Simulation summary

PET-MAD-S 1.6 (machine-learned potential) run on ZrTi3Si4 (space group Pm), +2.4% biaxial strain in the (100) plane, other dimensions held finished: energy relative to the unstrained cell = 17.72 meV/atom, mean in-plane stress, positive in tension = 7.205 GPa
PET-OMat-S (machine-learned potential) run on Cd2SSe (space group P3m1) finished: formation energy = -0.63 eV per atom
WC run on B4AlSbAs4 (space group Cm) finished: calculated smallest direct gap = 0.788 eV
PET-OMat-S (machine-learned potential) run on Cr2TaNbO8 (space group Imm2) finished: volume = 11.4 Å³ per atom
PBE run on Sn2SiC (space group Pmm2) finished: formation energy = 0.46 eV per atom
PBEsol run on AuAg2Bi2 (space group Cmce), +1.2% biaxial strain in the (100) plane finished: volume = 22.7 Å³ per atom
HSE06 run on In2PAs (space group P-4m2) finished: calculated smallest direct gap = 0.740 eV
PBE run on ZrWMo2N4 (space group P-3m1) finished: volume = 10.6 Å³ per atom